First-principles data

Compound & Space group & System & Functional & Remark & Substitution energy [eV] \\
\hline
LaZn3N3 & P63/mmc & Ga substituting for Zn (4-fold site), 1 in 18 & mBEEF & doubtful: it includes the strain energy of another functional's geometry & 0.41 \\
InY4Se3 & #139 & sulfur-for-selenium substitution (site 2 of 2), 1 in 15 & r2SCAN+SOC & doubtful: it includes the strain energy of another functional's geometry & -0.31 \\